We ran PBEsol on Ti2WP2 (P4/mbm) (on the lattice of Ti2WB2) and found that its elastic tensor component C33 is 548.9 GPa, its elastic tensor component C44 is 260.4 GPa, its Poisson's ratio (Voigt–Reuss–Hill average) is 0.293, its longitudinal wave speed c_L in a polycrystal is 8.501 km/s, its transverse elastic wave velocity in the polycrystal is 4.602 km/s and its elastic-constant Debye temperature T_D is 681.9 K.